Computed values

A substitutional cobalt impurity at the chromium site in NaCrSe2 in No. 164 (site fraction 1/9) was studied in SCAN+rVV10, where its total spin magnetic moment of the cell equals 24 μB and its highest spin moment of any atom equals 3.087 μB.
Mn substituting for Ag (site 1 of 2) in Ag2TeS3 in Cc (1 in 12) was studied in r²SCAN+rVV10, where its total spin magnetic moment of the cell equals 4 μB and its highest spin moment of any atom equals 4.218 μB.
Na substituting for Ca in SrCaGe in F-43m (1 in 8) was studied in GGA-PBEsol (remark: doubtful: the moment doesn't fit the electron count, so bands are partly filled on this k-mesh), where its total spin magnetic moment of the cell equals 0.797 μB and its highest spin moment of any atom equals 0.026 μB.
Within r²SCAN, a substitutional lead impurity at the sodium site in NaHF2 (sodium bifluoride) in No. 166 (site fraction 1/8) is found to have a total spin magnetic moment of the cell of 1 μB and a highest spin moment of any atom of 0.302 μB.